Computed values

ωB97X-D3(BJ) predicts that the transition state for the gas-phase reaction of HfI4 with Si(OCH3)(OSiH3)3 to give Hf(OSi(OSiH3)3)I3 and CH3I (singlet path; second reactant: a molecular model of a methoxy group; surface modeled: silica) (remark: another of the model's groups binds in the highest saddle, which may lie too low) has a C-I distance (forming bond) of 2.92 Å and a C-I Mayer bond order (forming bond) of 0.45.
ωB97X-D3(BJ) gives the gas-phase Ru(CO)3 + CH3CH2I → Ru(C2H5)I(CO)3 oxidative addition transition state (on the singlet potential energy surface) a C-I distance (breaking bond) of 2.32 Å, a C-I Mayer bond order (breaking bond) of 0.68, a Ru-C distance (forming bond) of 2.18 Å, a Ru-C Mayer bond order (forming bond) of 0.39, a Ru-I distance (forming bond) of 2.68 Å and a Ru-I Mayer bond order (forming bond) of 0.65.